Simulation summary

r2SCAN+rVV10 gives Tl6CdBr8 (space group Fm-3m) a bulk modulus of 20 GPa.
HSE06 hybrid DFT gives MgGa2Te4 (space group I-4) a calculated least direct gap of 2.44 eV and a calculated band gap with spin-orbit coupling of 1.88 eV.
r2SCAN meta-GGA predicts that MgHf4N5 (space group I4/m) has a bulk modulus of 258 GPa.
HSE06 hybrid DFT predicts that lead arsenite (PbAs2O4) (space group P2_1/c) has a calculated band gap of 3.97 eV.
r2SCAN meta-GGA predicts that the (110) facet of NaPaO3 (space group Pm-3m) has a surface energy of 0.93 J/m².
r2SCAN meta-GGA predicts that the (101) facet of ZrPdAs (space group Pmmn) has a work function of 3.95 eV.
r2SCAN+rVV10 gives Na2AuSb2 (space group C2/m) a shear modulus of 17 GPa and a Young's modulus of 45 GPa.
r2SCAN meta-GGA predicts that MnNiSi2 (space group P21) has a volume of 11.3 Å³ per atom.
r2SCAN+rVV10 gives AgBiF4 (space group I41/amd) a shear modulus of 23 GPa and a Young's modulus of 64 GPa.
the filling of voids (r2SCAN) predicts that zirconium tungstate (ZrW2O8) (space group C2/c) (element: H) has a H atoms taken up per formula unit of 1.
r2SCAN+rVV10 gives Sc2GeN (space group P63/mmc) a volume of 15.2 Å³ per atom.
r2SCAN0 gives Zn8HfTi7F48 (space group R-3) a density of 3.79 g/cm³ and an energy above competing phases of 2 meV/atom.
HSE06 hybrid DFT predicts that K2Na2OBr2 (space group I4/mmm) has a calculated least direct gap of 3.30 eV and a calculated band gap with spin-orbit coupling of 3.29 eV.
HSE06 hybrid DFT gives Rh7VSe36Cl24 (space group P1) a calculated band gap of 2.40 eV.
r2SCAN+rVV10 predicts that TiSnS3 (space group Pnma) has a density of 4.06 g/cm³, an energy above competing phases of -1 meV/atom and a cohesive energy of 4.64 eV/atom.
r2SCAN meta-GGA predicts that CaNiF6 (space group R-3) has a bulk modulus of 28 GPa.
HSE06 hybrid DFT gives CaY2O4 (space group Pnma) a calculated band gap of 5.38 eV.
r2SCAN+rVV10 predicts that Sc3TlB (space group Pm-3m) has a net magnetic moment of 0.00 μB per atom.
HSE06 hybrid DFT predicts that InAsTe3 (space group R3m) has a calculated least direct gap of 0.82 eV.
r2SCAN meta-GGA predicts that Ca2RhIrO6 (space group C2/m) has a formation energy of -1.93 eV per atom.
r2SCAN meta-GGA predicts that TiCrAs2 (space group P-3m1) has an elongation of the equilibrium shape of 1.06, a flatness of the equilibrium shape of 1, a share of the equilibrium shape on its main form of face of 38 %, a mean surface energy of the equilibrium shape of 1.22 J/m², a formation energy of a 5 nm particle of -0.567 eV per atom and a sphericity of the equilibrium shape of 0.93.
a search for hops corrected in HSE06 (with a learned potential, which alone relaxed some or all structures) gives ferrous pseudobrookite (iron dititanate) a migration barrier for interstitial Cu along the easiest path, by HSE06 of 0.866 eV.
r2SCAN+rVV10 predicts that Zr3Ta2C5 (space group R-3m) has a volume of 12.1 Å³ per atom.
r2SCAN+rVV10 gives Y3BiS6 (space group P2_1/m) a density of 4.68 g/cm³, an energy above competing phases of 21 meV/atom and a cohesive energy of 5.32 eV/atom.
r2SCAN meta-GGA gives Zr6Co23 (space group Fm-3m) a formation energy of -0.20 eV per atom.
r2SCAN+U gives Cs2V5O13 (space group I4mm) an energy of a vacancy of O in a face of 2.09 eV.
r2SCAN, harmonic predicts that Zr2B (space group I4/mcm) has a lowest optical phonon at Γ (negative if imaginary) by r2SCAN of -324 cm⁻¹, a highest phonon at Γ without the LO shift by r2SCAN of 409 cm⁻¹, a lowest phonon among the waves that double the cell (negative if imaginary) by r2SCAN of -285 cm⁻¹, a most imaginary phonon (negative, or 0 if there is none) by r2SCAN of -324 cm⁻¹ and a top of the phonon spectrum by r2SCAN of 428 cm⁻¹.
r2SCAN, against HSE06's band edges predicts that interstitial F in Si2ON2 (space group Cmc21) has a defect's donor level, below the conduction-band bottom of 5.75 eV, a defect's acceptor level, above the valence-band top of 1.26 eV and a defect's deepest level, from the nearer band edge of 1.26 eV.
r2SCAN+rVV10 predicts that UReB4 (space group Pbam) has a net magnetic moment of 0.00 μB per atom.
r2SCAN meta-GGA predicts that Mn2ZnC (space group P6_3/mmc) has a calculated band gap of 0.00 eV.
r2SCAN meta-GGA predicts that the (010) facet of Pd9Si2 (space group Pnma) has a work function of 4.64 eV.
r2SCAN meta-GGA gives the (100) facet of SrCaO2 (space group I4_1/amd) a surface energy of 0.66 J/m².